H-terminated Si(100)-(2×1), one H per surface dimer atom, reaction Si-H* + MoO2Cl2 → Si-MoO2Cl* + HCl (with one of its O inserted into a bond of the surface), simulation cell cross-section 1.18 nm² by rev-vdW-DF2//r²SCAN+rVV10 (remark: r2SCAN+rVV10 missed its lab check on barriers; a lower, reacted state exists; a spin crossing wasn't calculated; a structure isn't fully relaxed; other bonds change too; the saddle may be that of another motion) -> activation barrier (from the adsorbed state) 1.10 eV
α-quartz SiO2(10-10) with 7.6 vicinal silanols per nm², band of the bend of OH bonded to Si (mixed with the motion of the slab's own bonds; 10 modes per cell), supercell cross-section 1.3 nm² by GGA-PBEsol (remark: such values missed their lab check in r2SCAN+rVV10) -> harmonic wavenumber (intensity-weighted mean) 1054 cm-1
amorphous In-Zn oxide (In:Zn = 2:1), O atom (neighbours Zn at 1.93 Å (which has 4 O), In at 2.18 Å (5 O), In at 2.22 Å (5 O), In at 2.44 Å (6 O); 2.55 Å from the defect) at interstitial H (charge -1; as H on metal; nearest metals In at 1.9 Å, In at 2.1 Å, In at 3.6 Å, In at 3.7 Å and In at 3.8 Å) by HSE06 on r²SCAN geometries (remark: such values missed their lab check; a learned potential made the glass; usually not the lowest form at this charge) -> quadrupole coupling C_Q of ¹⁷O -3.14 MHz, field-gradient asymmetry η 0.80
product complex of the gas-phase ligand exchange Ru(C2H5)Cp(CO)2 + AlCl3 → RuCpCl(CO)2 + Al(C2H5)Cl2, 2S+1 = 1 by PBE0-D3(BJ)//ωB97X-D3(BJ) (remark: not checked against measurements) -> enthalpy at 298 K relative to the separated reactants -71.3 kJ/mol
substitutional Nb on the Li site at the 180° (11-20) domain wall of LiTaO3 (R3c), for the Y wall, with a charge-+4 defect at (0.25, 0.25, 0.25) in rhombohedral coordinates of the non-polar parent and a wall defect density of 1 per 81 Å² by r²SCAN+rVV10 (remark: not checked against measurements; the periodic cell distorts the wall's potential step; uncorrected for its images' field, which can attract the wall) -> binding energy to the wall (positive if they attract) 0.046 eV, size of its energy difference between the two domains 0.000 eV
the gas-phase reaction CoCp(C2H4)2 + NH3 → Co(NH2)(C2H4)2 + CpH by ωB97M(2)//PBE0-D3(BJ) (remark: not checked against measurements; far from the other functionals) -> reaction enthalpy at 298 K 306.5 kJ/mol
free-standing rutile (P42/mnm) TiO2(001) slab with 10 cation layers, bare slab subjected to a biaxial strain of -2% by r²SCAN on r²SCAN+rVV10 geometries (remark: not checked against measurements) -> surface energy (mean of both faces, relative to the equally strained crystal) 1.43 J/m², magnitude of the difference between its faces' vacuum levels 0.08 eV
Ge on Ga's site with added H near the interface of amorphous SiO2 on amorphous InGaZnO4 (model 2), 4.1 Å into the amorphous InGaZnO4 from interface 1 by r2SCAN meta-GGA (remark: one site in one model; not checked against measurements) -> binding energy (positive if bound) relative to a free H atom (Fermi level at the VBM of amorphous InGaZnO4) 4.19 eV, binding energy (positive if bound) relative to a free H atom (Fermi level at mid-gap of amorphous InGaZnO4) 3.43 eV, binding energy (positive if bound) relative to a free H atom (Fermi level at the CBM of amorphous InGaZnO4) 2.68 eV